Simulation summary

formula; space group; theory; remark; average Fermi velocity [10⁵ m/s]
BaSrRhPb; R3m; LDA; doubtful; 3.337